r2SCAN+D4 run on Ag2Al3 in #166, (0001) face, 10.8 Å thin film finished: workfunction = 4.38 eV
LDA run on ordered PtSe1.5Te0.5, neutral v_Pt (next to 4 Se and 2 Te) in a sheet, 24-atom supercell (remark: doubtful) finished: workfunction = 5.36 eV
LDA run on Mo3Ru2Ni in #187, (11-20) face, 4.1 Å thin film finished: workfunction = 4.04 eV
HSE06 run on PtNi2B in #63, (010) face, 8.3 Å thin film finished: workfunction = 5.24 eV
BLYP run on CaIr2B2, (010) thin film, approximately 9 Å thick, with Sr on the outermost Ca sites finished: workfunction = 3.13 eV
rev-vdW-DF2 run on Hf6CN2 in #162, (11-20) face, 8.3 Å thin film finished: workfunction = 3.51 eV
r2SCAN run on MgZn6Ga2 in Immm, (010) surface, 7.4 Å film finished: workfunction = 4.33 eV
LDA run on CeCu2Si2 in I4/mmm, (100) surface, 4.0 Å film finished: workfunction = 4.07 eV
HISS run on Hf6In2N in #164, (0001) face, 10.2 Å thin film finished: workfunction = 4.36 eV
HSEsol+SOC run on PtAg in #59, (010) face, 7.1 Å thin film finished: workfunction = 5.21 eV
r2SCAN+rVV10 run on ScTiNi in Pnma, (001) surface, 3.7 Å film finished: workfunction = 2.85 eV
HSE06 run on ScAlGe in #129, (100) face, 15.4 Å thin film finished: workfunction = 3.94 eV
MS-B86bl run on YbIn3, (111) thin film, approximately 8 Å thick, with Sn on the outermost In sites finished: workfunction = 3.76 eV
LDA run on InAsS3, Si_As in a sheet, 1-in-4 replacement (remark: doubtful) finished: workfunction = 5.35 eV
r2SCAN run on LaPtGe2 in #63, (001) face, 8.8 Å thin film finished: workfunction = 3.88 eV
HSE06 run on NbAuAl in #107, (110) face, 8.4 Å thin film finished: workfunction = 4.23 eV
N12 run on Cu4Al in I4/m, (100) surface, 8.6 Å film finished: workfunction = 4.01 eV
HSE06 run on Ag2GaAl4 in #166, (11-20) face, 4.5 Å thin film finished: workfunction = 4.26 eV
HISS run on Hf5Fe4Cu in P4/mmm, (101) surface, 9.1 Å film finished: workfunction = 3.90 eV
r2SCAN run on La2Ir2Ni in Immm, (100) surface, 6.4 Å film finished: workfunction = 2.91 eV
PBEsol run on Fe2Co2Pd, (101) thin film, roughly 11 angstroms thick, using the ordered phase's crystallographic axes, outermost cobalt atoms replaced by manganese finished: workfunction = 4.07 eV
HSE06 run on Y3Pd in Pnma, (100) surface, 10.4 Å film finished: workfunction = 2.76 eV
MVS run on VWCr2 in #225, (110) face, 6.2 Å thin film finished: workfunction = 4.96 eV
vdW-DF3-opt2 run on aluminum diboride in #191, (11-20) face, 7.5 Å thin film finished: workfunction = 4.97 eV